AgAlSiTe2Se2 [P1, #1] / WC (remark: doubtful: it includes the strain energy of another functional's geometry) / energy relative to the C2 ordering with 100% unlike pairs 14.26 meV atom⁻¹